Calculated properties

pristine W(100), one impact of a neutral 8 eV He atom, incident along the normal, on a line that passes 1.41 Å from W at the top and 1.74 Å from W at the top, slab at 0 K | r2SCAN molecular dynamics (remark: not checked against measurements; one trajectory, not a mean) | final number of broken substrate bonds 0.00
single N-for-O substitution in an amorphous oxide with cation composition In:Ga:Zn = 1:2:1 | HSE06 hybrid DFT (remark: a learned potential made the glass; not checked against measurements, and a related check on crystals missed; a single hole may be bound too weakly) | SD of the (+1/0) CTL over sites 0.55 eV | SD of the (0/-1) CTL over sites 0.38 eV | std. dev. among sites of the +1/0 transition energy level w.r.t. the VBM 0.54 eV | std. dev. among sites of the 0/-1 transition energy level w.r.t. the VBM 0.40 eV
Si(nPr)Cl3 adsorbed on Mo(110), with half a layer of O in threefold hollows (2×1), molecular adsorption, coverage 0.89 nm⁻² | r2SCAN+rVV10 (remark: at best metastable, as a reacted form is lower in r2SCAN+rVV10) | min. d(Cl–Mo), adsorbate Cl to surface Mo 3.14 Å | largest Si-Cl bond length change upon adsorption 0.032 Å
In-Ga-O in the amorphous phase (In:Ga at. ratio 3:1), O atom (bonded to 4 In; 3.62 Å from the defect) at an O vacancy holding two H (charge 0; as two H on metals; the missing O was bonded to 2 In and 2 Ga; nearest metals Ga at 2.1 Å, In at 2.1 Å, Ga at 2.2 Å, In at 2.5 Å and Ga at 3.3 Å) | r2SCAN meta-GGA (remark: such values missed their lab check; a learned potential made the glass) | ¹⁷O quadrupole coupling C_Q (eQV_zz/h) -1.76 MHz | EFG asymmetry parameter η 0.83
bare Ru(0001), reaction RuO4 → RuO3* + O* at a full inhibitor layer of benzenethiol (bound by PhSH → C6H5* + S* + ½ H2; 1.9 per nm²), 1.57 nm² cell, gas at 10 Pa | transition-state theory on r2SCAN+rVV10 (remark: not checked against measurements; other bonds change too; with estimated vibrations) | lg(k_rev/s⁻¹), T = 250 °C -3.9
OH-functionalized Si(100)-(2×1) with one OH/H pair on each dimer, identically oriented throughout the row, reaction O-H* + SiH(NMe2)3 → O-SiH(NMe2)2* + HNMe2 (first ligand exchange), computational cell spanning 1.18 nm^2 | HSE06-D3(BJ)//r2SCAN+rVV10 (remark: its k-points omit Γ, so the gap may be too wide) | calculated HOMO–LUMO gap of the thin slab before reaction (including surface states) 1.99 eV | E_HOMO (slab, vs. vacuum, before reaction) -5.25 eV | E_LUMO of the slab vs. vacuum (before the step) -3.26 eV | calculated gap between the highest occupied and lowest unoccupied levels of the thin slab at the transition state (surface states included) 1.95 eV | calculated post-reaction bandgap of the thin slab with surface states included and any volatile product desorbed 1.99 eV | highest occupied level of the slab relative to the vacuum level after the reaction and removal of any gaseous product -4.79 eV
4H-CSi, H–Mg complex (H_i–Mg_Si), 4H polytype, charge +1, spin 1, on the quasi-cubic site of Si, about Cs symmetry, nucleus: Si with 4 C at 1.85 to 1.88 Å, 1.85 Å from the atom with the most spin, mean of 2 alike | HSE06 hybrid DFT (remark: the isotropic part lacks core polarization) | smallest-magnitude principal value of the ²⁹Si hyperfine tensor 13.2 MHz | middle principal silicon-29 HFC value by magnitude 13.3 MHz | largest-magnitude principal value of the ²⁹Si hyperfine tensor 13.9 MHz
a-Si3N4 surface bearing 4.3 NH2 groups and 4.3 NH groups per nm², MoO2Cl2 adsorbed on a full inhibitor layer of pinacolborane (bound by HBpin + H* → BC6H12O2* + H2; 1.7 per nm²), 1.16 nm² periodic slab model | transition-state theory on r2SCAN+rVV10 (remark: not checked against measurements; one patch of a glass that a learned potential made; the slab has a lower form; with estimated vibrations) | Arrhenius activation energy for molecular desorption (400 °C) 0.88 eV | log10 of the prefactor of molecular desorption in s⁻¹ at 400 °C 18.3 | log10 of the rate coefficient for molecular desorption in s⁻¹ at 250 °C 9.8 | log10 of the rate coefficient for molecular desorption in s⁻¹ at 400 °C 11.7 | log10 of the rate coefficient for molecular desorption in s⁻¹ at 550 °C 12.9
first intermediate in the aqueous cleavage of the Sn-O bond of Sn(CH3)(OH)2-OSn(OH)2CH3 (a cluster model of a tin-oxo resist) by H2O2 (keeping its O-O bond), 3 further explicit waters, etchant at 1 mol/L, a path on which the metal first binds the new group; at this point: with the bond whole and a new group other than water on the metal | B3LYP-D4/C-PCM | Sn–O distance to the leaving group 2.004 Å
zinc-blende GaP (F-43m), Mg on Ga's site next to interstitial H, in its lowest form at each charge | HSE06 hybrid DFT (remark: not checked against measurements) | lowest principal value of the force dipole tensor at defect charge q = 0 (positive when it dilates the crystal) 8.0 eV | P2 (q = 0), elastic dipole tensor eigenvalue with P1 ≤ P2 ≤ P3 (positive for expansion) 8.6 eV | P1 in the 0 charge state (elastic dipole principal values ordered P1 ≥ P2 ≥ P3, positive for dilatation of the crystal) 8.6 eV
amorphous InGaZnO_x (In/Ga/Zn molar ratio 5/1/6), In atom (bonded to 6 O; 2.64 Å from the defect) at interstitial H (charge +1; as a hydroxyl; nearest metals In at 2.6 Å, In at 2.6 Å, In at 2.7 Å, In at 2.8 Å and Zn at 3.5 Å) | r2SCAN meta-GGA (remark: such values missed their lab check, which had only other elements; a learned potential made the glass; includes a lasting rearrangement of the glass) | ¹¹⁵In NQCC (C_Q) -218 MHz | EFG asymmetry parameter η 0.57
SiF(ads) on Ir(211), periodic surface cell of 1.09 square nanometres | rev-vdW-DF2 | ΔEf per adsorbate at θ = 0.9 nm⁻² (ref. HF(g), SiH4(g), H2(g)) -4.03 eV | ΔEf per adsorbate at θ = 3.7 nm⁻² (ref. HF(g), SiH4(g), H2(g)) -3.81 eV | ΔEf per adsorbate at θ = 4.6 nm⁻² (ref. HF(g), SiH4(g), H2(g)) -3.69 eV | ΔEf per adsorbate at θ = 5.5 nm⁻² (ref. HF(g), SiH4(g), H2(g)) -3.59 eV | ΔEf per adsorbate at θ = 7.3 nm⁻² (ref. HF(g), SiH4(g), H2(g)) -3.40 eV | ΔEf per adsorbate at θ = 9.1 nm⁻² (ref. HF(g), SiH4(g), H2(g)) -3.20 eV
Ru_5/AlN(10-10) (clean surface), unreacted with the surface | rev-vdW-DF2 (remark: the same calculation in r2SCAN+rVV10 missed its lab check; a larger cell may hold a lower, longer shape) | energy of the heaped or upright form less the flat-lying form 0.57 eV
methyl-terminated amorphous SiO2 (model SiOCH, 2.8 Si-CH3 nm⁻² and 1.4 OH nm⁻²) with MoOCl4 chemisorbed via O-H* + MoOCl4 → O-MoOCl3* + HCl, H2 adsorbed, 1.45 nm² periodic slab model | r2SCAN+rVV10 (remark: not checked against measurements; one patch of a glass that a learned potential made; the reference surface relaxed to a lower form; the slab may have a lower form) | adsorption energy for molecular (undissociated) adsorption, negative if favourable -0.07 eV
amorphous InGaZnO4 generated with a cooling rate of 3 K/ps, O atom (bonded to 1 In, 1 Ga and 1 Zn; 3.73 Å from the defect) at an O vacancy holding one H (charge -1; as H on metal; the missing O was bonded to 3 In; nearest metals In at 1.6 Å, In at 2.1 Å, In at 2.2 Å, Ga at 2.9 Å and Ga at 3.5 Å) | r2SCAN meta-GGA (remark: not checked against measurements; a learned potential made the glass; metals trap two of the electrons, and in HSE06 such forms are almost never as stable as charge +1; without the cell's charged background, about 0.2 eV higher per unit of positive charge; with the core hole its sign may differ) | initial-state chemical shift of the O 1s binding energy from its mean in the defect-free film -0.50 eV | initial-state chemical shift of the O 1s XPS binding energy from the same atom's defect-free value 0.06 eV
dimerized Ge(100)-(2×1) surface saturated with one H atom per dimer atom, reaction PH3 → PH2* + H*, 1.28 nm² supercell, gas pressure 10 Pa | transition-state theory on rev-vdW-DF2//r2SCAN+rVV10 (remark: this method missed its lab check on sticking probabilities) | activation energy of the reaction from the adsorbed state, from the local Arrhenius slope at 250 °C 1.20 eV | common logarithm of the forward reaction rate coefficient (per second, from the adsorbed state) at 250 °C 0.0 | lg(k_rev/s⁻¹), T = 250 °C 2.1 | log10 of forward reaction events per site per second at 250 °C, disregarding the reverse reaction -8.7
SiN(C(CH3)(NCH3))(CH3) adsorbed on Ni-terminated δ-Ni2Si(100) (axes b < a < c) | rev-vdW-DF2 (remark: the surface itself rearranges) | minimum bond length from adsorbed-species nitrogen to surface nickel 1.94 Å | minimum bond length from adsorbed-species silicon to surface nickel 2.30 Å | nearest-neighbour distance from adsorbate Si to surface Si 2.40 Å | longest C–N bond in the adsorbed species 1.46 Å | r(C–C) within the adsorbate 1.50 Å | d_N–Si of the adsorbed species 1.79 Å
1,3-CHD/Rh(211), chd: 1,3-cyclohexadiene | rev-vdW-DF2 | minimum bond length from adsorbed-species carbon to surface rhodium 2.15 Å | d_max(C-C) within the adsorbate 1.54 Å
NiSi (Pnma, no. 62), randomly distributed Pt_Ni substitutional defects, 3.1 defects per 100 lattice sites, i.e. 6% of the Ni sublattice | r2SCAN on PBEsol geometries | N(EF) 0.26 states/(eV atom)
surface reaction H2_ads → 2 H_ads at the Co/Si-terminated (110) surface of CoSi2 | r2SCAN+rVV10//rev-vdW-DF2 (remark: the same calculation in rev-vdW-DF2 missed its lab check) | reaction barrier measured from the adsorbed reactant 0.20 eV | ETS relative to the gas-phase reactant -0.33 eV
the aqueous cleavage of the Si-N bond of Si(NH2)(OH)2-NH2 (a cluster model of silicon nitride) by OH⁻, 3 further explicit waters, etchant at 1 mol/L, associative path | DLPNO-CCSD(T)/CBS//B3LYP-D4 plus ωB97M-V/SMD solvation (remark: this method missed its lab check) | complexation free energy at 25 °C (reactant complex minus separated reactants) 1.1 kJ/mol | ΔG‡(TS1) vs. separated reactants (Si–O formation + H transfer, 25 °C) 51.6 kJ/mol | relative Gibbs energy of intermediate 1 (adduct, 25 °C, separated reactants = 0) 23.5 kJ/mol | Gibbs energy ΔG of transition state 2 (transfer of hydrogen) relative to the infinitely separated reactants at 25 °C 35.6 kJ/mol | Gibbs free energy of the second intermediate (adduct) relative to the separated reactants at 25 °C 11.3 kJ/mol | ΔG‡ for H transfer via TS3 measured from the separated reactants at 25 °C 19.8 kJ/mol
Ca3Ir4Si4 (I-43m), r2SCAN structure | r2SCAN + SOC | ρ₀λ product (constant mean free path approximation) 35.5 ×10⁻¹⁶ Ω m²
CsCl-type LiHg (Pm-3m), r2SCAN structure | PBEsol + Boltzmann transport with a constant mean free path (remark: the same calculation in r2SCAN missed its lab check) | weak-field ordinary Hall coefficient at 295 K -0.630 ×10⁻¹⁰ m³/C
P21/c Hf0.25Zr0.75O2 with 12.5% of the cations replaced by Gd, charge-balanced by O vacancies at 3.12% site concentration, zero stress, one Zr21Hf7Gd4O62 special quasirandom structure (SQS) | DFT-LDA (remark: not checked against measurements) | shortest cell edge in the pseudocubic setting 5.130 Å | pseudocubic lattice parameter bpc, with apc ≤ bpc ≤ cpc 5.190 Å | longest pseudocubic axis 5.270 Å
AlMe3 adsorbed on Si0.5Ge0.5(100)-(2×1), with one Cl on each dimer atom, molecular adsorption, coverage 0.82 nm⁻² | RPBE-D3//r2SCAN+rVV10 (remark: not checked against measurements; one random arrangement of the alloy; counts from the monomer, though the vapour can be largely dimers; at best metastable, as a reacted form is lower in r2SCAN+rVV10) | E_slab+ads − E_slab − E_ads,free -0.32 eV
amorphous InGaZnO_x (In/Ga/Zn molar ratio 1/3/2), O atom (bonded to 2 In, 1 Ga and 1 Zn; to 2 In and 1 Ga without the defect; 3.23 Å from the defect) at interstitial H (charge -1; as a hydroxyl; nearest metals Zn at 2.4 Å, In at 2.7 Å, Ga at 2.7 Å, Zn at 2.7 Å and In at 2.8 Å) | LAK on r2SCAN geometries (remark: such values missed their lab check; a learned potential made the glass; metals trap two of the electrons, and in HSE06 such forms are almost never as stable as charge +1; includes a lasting rearrangement of the glass) | ¹⁷O quadrupole coupling C_Q (eQV_zz/h) 3.39 MHz
Al3V (I4/mmm, no. 139), Al–vacancy pair on the V sublattice, D0₂₂ phase | r2SCAN meta-GGA (remark: not checked against measurements; uses lower magnetic states in which it wasn't relaxed) | migration volume along c 9.1 Å³ | ν* (Vineyard), ∥ c 700 THz | magnitude of the imaginary frequency at the saddle point along c 4.2 THz
InGaZnO4 (space group R3m) doped with 1.4×10²¹ cm⁻³ W on 11.1% of the In sites, crystalline, Ga and Zn in distinct layers, ordered neutral dopants, lattice constants fixed at pristine r2SCAN values, dopant site symmetry m, SOC neglected | HSE06 on r2SCAN geometries (remark: not checked against measurements; dopant states pin the Fermi level, so the carrier count is an estimate) | Fermi level relative to the conduction band minimum in the rigid-band model of the undoped host with the same number of electrons 0.477 eV | rigid-band density of states at the Fermi level of the undoped host at the same electron concentration 7.6e+20 per eV per cm³
gas-phase dissociative electron attachment e⁻ + La(iPrCp)3 → La(iPrCp)2 + iPrCp⁻ | ωB97M-V//ωB97X-D3(BJ) (remark: not checked against measurements) | thermochemical onset at 0 K 2.78 eV
the gas-phase reaction BiH2(iPr) → BiH3 + propene | ωB97M-V | transition-state imaginary wavenumber (magnitude) 1114 cm^-1 | r‡(C···H), breaking 1.371 Å | r‡(Bi···C), breaking 2.962 Å | dTS(Bi-H), forming bond 2.029 Å
monoclinic HfO2, Mn-for-Hf substitution, charge -2, spin 5/2, about C1 symmetry, nucleus: O with 3 Hf at 2.09 to 2.15 Å and 1 Mn at 2.44 Å, 2.44 Å from the atom with the most spin | HSE06 hybrid DFT | l = 1 component of the spin population in the atom's PAW sphere 0.016 electrons
AlN (wurtzite), Y content 8.33% of all cation sites, adjacent basal planes filled in turn by Y, monodomain state, Al44Y4N48 cell at its equilibrium lattice parameters | r2SCAN meta-GGA (remark: the same calculation in r2SCAN+rVV10 missed its lab check) | d33 6.3 pm/V | d31 -2.6 pm/V | d15 -4.0 pm/V | d33,f (clamped film, along c) 4.53 pm/V